Simulation summary

formula, symmetry, functional, theoretical smallest direct gap [eV]
Cd5MgS4Te2, P3m1, HSE06, 0.784